We ran r²SCAN+rVV10 on the Ba5As3(10-11) surface (P6_3/mcm, #193) (top layer BaAs, then Ba, from the bulk band edges) and found that its electron affinity is 2.54 eV.
When the (110) surface of Ca3Ga2N4 (C2/c) (ending in Ca over N, from the bulk band edges) is calculated with hybrid DFT (HSE06), the electron affinity is 0.04 eV.
We ran DFT (r2SCAN) on the NdPO4(10-10) surface (P6_222, #180) (top layer 2 O, then 2 O and Nd2P2, from the bulk band edges) (remark: 4f levels left out) and found that its electron affinity is 1.82 eV.
When the C6H8Ag2N4O6S(100) surface (P-1, #2) (top layer H, then O (out of HO), H (out of HO) and O, from the bulk band edges) is calculated with hybrid DFT (HSE06), the electron affinity is 3.79 eV.
When the (110) surface of cubic Sr2Si (Fm-3m) (ending in Sr2Si over Sr2Si, from the bulk band edges) is calculated with hybrid DFT (HSE06), the electron affinity is 2.58 eV.
When the La2MgRuO6(0001) surface (R-3, #148) (top layer a half-occupied layer of Mg, then LaO3, from the bulk band edges) is calculated with DFT (r2SCAN), the electron affinity is 2.43 eV.
When the LaNiSb(111) surface (F-43m, #216) (top layer a half-occupied layer of La, then Ni, from the bulk band edges) is calculated with DFT (r2SCAN), the electron affinity is 1.52 eV.
When the BaAl2Si2O8(0001) surface (P-3, #147) (top layer a half-occupied layer of Ba, then 3 O, from the bulk band edges) is calculated with DFT (r2SCAN), the electron affinity is -0.12 eV.